DFT results

- YAgSnS4 (space group Imma): r²SCAN convex hull distance ΔE_hull 21 meV/atom, cohesive energy Ec 4.24 eV per atom, volumetric mass density 4.40 g/cm^3, formation energy per atom including spin-orbit coupling -1.081 eV per atom